Computed values

formula; symmetry; system; method; mean distance from Cu to its 12 nearest neighbours [Å]
TaCuNiPd; Pmm2; 2 + 2 superlattice; r2SCAN; 2.686